| Compound | Symmetry | Method | Density of states within about 0.4 eV of the Fermi level [states/eV per atom] | Spin polarisation near the Fermi level [%] | Largest spin moment on one atom [μB] |
|---|---|---|---|---|---|
| Fe<sub>2</sub>La | Fd-3m | LDA | 1.027 | -47.97 | 2.113 |